r2SCAN+rVV10 run on BiSbTe₃ (R3m, No. 160), 2D form, thickness 1 layer (remark: doubtful: it includes the strain energy of another functional's geometry) finished: formation energy from the elements = -0.14 eV per atom
DFT (LDA) run on Mn₂SbPSe₆ (R3, No. 146), 2D form, thickness 1 layer (remark: doubtful: it includes the strain energy of another functional's geometry) finished: formation energy from the elements = -0.03 eV per atom
DFT (r2SCAN) run on Zr₂As₃P (Pm, No. 6) finished: formation energy from the elements = -0.99 eV per atom
SevenNet-l3i5 (machine-learned potential) run on InPN₂O (Cm, No. 8) finished: formation energy from the elements = -0.51 eV per atom